## t-HfO2 (space group P42/nmc) with 3.12% Si on cation sites and 3.12% uncompensated V_O per O site, zero stress, one Hf31SiO62 special quasirandom structure (SQS)
r2SCAN+rVV10 results
remark: this method missed its lab check; the cell is held, and may deform if free; functionals disagree widely
mean static permittivity (at fixed strain): 74.1
lowest principal static permittivity (at fixed strain): 19.7
middle principal static permittivity (at fixed strain): 82.5
highest principal static permittivity (at fixed strain): 120.0

## β-Si3N4(0001) slab capped with 6.0 NH2/nm² and 6.0 NH/nm², etch step (*N)2SiF2 + MeOH(g) → (*N)SiF2(OCH3) + *NH (MeOH breaking the Si-N back bond; once the site has reacted with 1 HF; the site also has a dative bond to *NH2), 1.50 nm² supercell
r2SCAN+rVV10 results
remark: charges from the smooth valence density
total Bader charge of the atoms that came from the gas (at the transition state): -0.09 e

## clean W(110) surface, reaction HfCp(NMe2)3 → C11H22HfN3* + H* (by C-H scission; HfCp(NMe2)3 = (cyclopentadienyl)tris(dimethylamido)hafnium) at a full inhibitor layer of octylphosphonic acid (bound by OctPO3H2 → PC8H18O3* + ½ H2; 5.4 per nm²), less one molecule per cell,, at a gas pressure of 10 Pa, in a 1.48 nm² simulation cell
transition-state theory on optB88-vdW//r2SCAN+rVV10 results
remark: not checked against measurements; a surface atom is drawn up, over an unknown barrier; from a constrained structure, not a true saddle; the final products' energy is unknown; the reference layer relaxed to a lower form; with estimated vibrations
log10 of the net rate per site in s⁻¹, ignoring competing reactions (150 °C): -96.1
log10 of the net rate per site in s⁻¹, ignoring competing reactions (250 °C): -79.1
log10 of the net rate per site in s⁻¹, ignoring competing reactions (350 °C): -67.5

## a-SiO2 with 4.1 surface OH sites per nm², etch step (*O)3Si(OH) + H3PO4(g) → (*O)2Si(OH)(OPO(OH)2) + *OH (H3PO4 breaking the Si-O back bond), initial d(Si-O) = 1.59, 1.62, 1.64, 1.65 Å at the reacting Si, 1.65 Å bond broken, cell area 1.45 nm²
rev-vdW-DF2//r2SCAN+rVV10 results
remark: not checked against measurements; one patch of a glass that a learned potential made; one site of one small amorphous model; the surface is metastable, as it has a lower form
adsorption energy before reaction (negative if bound): -1.38 eV
reaction energy (from the separated reactants to the product): -1.29 eV
reaction energy (from the separated reactants to the product, at the best site found): -1.61 eV

## reaction Ni(iPr-amd)2* → Ni(CH3CH(CH3)NC(CH2)NCH(CH3)CH3)(iPr-amd)* + H* on Ni/Si-terminated NiSi(111), iPr-amd: N,N'-diisopropylacetamidinate
harmonic transition-state theory on RPBE//rev-vdW-DF2 results
log10 of the forward rate constant in s⁻¹ (200 °C): -1.4
log10 of the forward rate constant in s⁻¹ (300 °C): 1.0
log10 of the forward rate constant in s⁻¹ (400 °C): 2.6
log10 of the backward rate constant in s⁻¹ (300 °C, per site at unit coverages): -6.0
log10 of the reaction probability per collision from the gas (300 °C): -20.3

## initially bare Ru(10-10), after adsorbing 8.7 O per nm², reaction O(g) → O(surface), 0.92 nm² cell
r2SCAN+rVV10 results
remark: this method missed its lab check; r2SCAN+rVV10's magnetism here may be an artefact
mean reaction energy (from zero up to this coverage): -5.64 eV

## Os (osmium) (P63/mmc, No. 194)
rev-vdW-DF2 results
cohesive energy: 8.71 eV/atom
observed: cohesive energy = 187 kcal/mol (hcp, heat of sublimation)

## amorphous indium gallium oxide with an atomic In:Ga ratio of 3:1, O atom (bonded to 4 In; 3.41 Å from the defect) at interstitial H (charge -1; as H on metal; nearest metals In at 1.9 Å, In at 2.0 Å, Ga at 3.0 Å, In at 3.1 Å and In at 3.4 Å)
LAK on r2SCAN geometries results
remark: such values missed their lab check; a learned potential made the glass; usually not the lowest form at this charge; includes a lasting rearrangement of the glass
quadrupole coupling C_Q of ¹⁷O: 2.11 MHz